We ran DFT-PBEsol on RhPt [P4/nmm] and found that its DOS near E_F (about ±0.2 eV) is 1.636 states/eV per atom, its average Fermi velocity is 3.484 10⁵ m/s, its free-carrier plasma energy averaged over all directions is 7.567 eV, its ab-plane unscreened plasma frequency is 7.913 eV, its free-carrier plasma energy in the c direction is 6.822 eV and its ρ_0λ averaged over transport directions is 4.332 10⁻¹⁶ Ω m².
We ran optB86b-vdW on WMoN [P4/nmm] (keeping the VMoN lattice) and found that its DOS near E_F (about ±0.2 eV) is 0.473 states/eV per atom.
When Sc2PdCu [P4/mmm] is calculated with AM05, the DOS near E_F (about ±0.2 eV) is 0.719 states/eV per atom and the average Fermi velocity is 4.829 10⁵ m/s.
When ScInZr2B4 [Cmmm] is calculated with DFT-r2SCAN, the DOS near E_F (about ±0.2 eV) is 0.628 states/eV per atom.
We ran DFT-r2SCAN on η-AuSn4 [Ccce] (+1.5% strain applied along the [100] axis) and found that its DOS near E_F (about ±0.2 eV) is 0.414 states/eV per atom and its σ (uniaxial, tension positive) is 0.779 GPa.
When Ag2AlIn [R3m] is calculated with WC, the DOS near E_F (about ±0.2 eV) is 0.300 states/eV per atom and the average Fermi velocity is 11.92 10⁵ m/s.
We ran WC on Cu [Fm-3m] (+2% uniaxial strain along [110], other dimensions held) and found that its DOS near E_F (about ±0.2 eV) is 0.304 states/eV per atom, its average Fermi velocity is 10.80 10⁵ m/s, its free-carrier plasma energy averaged over all directions is 8.942 eV and its ρ_0λ averaged over transport directions is 6.679 10⁻¹⁶ Ω m². Measurements on unstrained Cu (Fm-3m) find a plasma energy of 8.4 eV (300 K, infrared Drude fit).
When W3Ge [P4/mmm] (on the lattice of V3Ge) is calculated with DFT-HSE06, the DOS near E_F (about ±0.2 eV) is 0.436 states/eV per atom and the average Fermi velocity is 7.021 10⁵ m/s.
We ran DFT-HSE06 on V2Ag3Zn [P4/mmm] (remark: not the ground state; doubtful) and found that its DOS near E_F (about ±0.2 eV) is 0.667 states/eV per atom.
We ran DFT-HSE06 on Mo2N [P-31m] and found that its DOS near E_F (about ±0.2 eV) is 0.462 states/eV per atom.
We ran rev-vdW-DF2 on LaSc2N [R-3m] (keeping the YSc2N lattice) and found that its DOS near E_F (about ±0.2 eV) is 1.135 states/eV per atom and its average Fermi velocity is 2.581 10⁵ m/s.
We ran TASK on FeZnSn2O6 [R3] (remark: doubtful: the cell's symmetry or starting geometry may have kept it from a lower structure) and found that its DOS near E_F (about ±0.2 eV) is 0.456 states/eV per atom and its spin polarization near the Fermi level is -94.78 %.
When V2WTi2 [R-3m] is calculated with SCAN, the DOS near E_F (about ±0.2 eV) is 1.377 states/eV per atom.
When In2Al2N3As [Cm] is calculated with DFT-HSE06, the DOS near E_F (about ±0.2 eV) is 0.027 states/eV per atom.
When BaZn2GeAl [I4mm] (keeping the BaZn2GeSi lattice) is calculated with DFT-HSE06, the DOS near E_F (about ±0.2 eV) is 0.289 states/eV per atom.
We ran DFT-HSE06 on ZrRhCo4 [F-43m] and found that its DOS near E_F (about ±0.2 eV) is 0.549 states/eV per atom, its spin polarization near the Fermi level is -35.95 % and its highest spin magnetic moment among all atomic sites is 2.009 μ_B.